r²SCAN+rVV10 gives gallium-silicon-tellurium glass (30 at.% Ga, 11 at.% Si and 59 at.% Te) (remark: a learned potential made the glass) a harmonic specific heat at 100 K of 0.181 J/g·K, a harmonic specific heat at 150 K of 0.211 J/g·K, a harmonic specific heat at 200 K of 0.226 J/g·K, a harmonic specific heat at 250 K of 0.234 J/g·K, a harmonic specific heat at room temperature of 0.239 J/g·K and a harmonic specific heat at 400 K of 0.244 J/g·K.
r²SCAN+rVV10 predicts that Al29.4Si8.8O61.8 glass (remark: a learned potential made the glass) has a harmonic specific heat at 500 K of 1.00 J/g·K and a harmonic specific heat at 600 K of 1.06 J/g·K.
r²SCAN+rVV10 gives antimony-tellurium-selenium glass (33 at.% Sb, 35 at.% Te and 32 at.% Se) (remark: a learned potential made the glass) a harmonic specific heat at 500 K of 0.224 J/g·K and a harmonic specific heat at 600 K of 0.225 J/g·K.
r²SCAN+rVV10 gives Si13.4Hf13La11.9O43.8N17.9 glass (remark: a learned potential made the glass) a harmonic specific heat at 100 K of 0.146 J/g·K, a harmonic specific heat at 150 K of 0.212 J/g·K, a harmonic specific heat at 200 K of 0.264 J/g·K, a harmonic specific heat at 250 K of 0.304 J/g·K, a harmonic specific heat at room temperature of 0.336 J/g·K and a harmonic specific heat at 400 K of 0.379 J/g·K.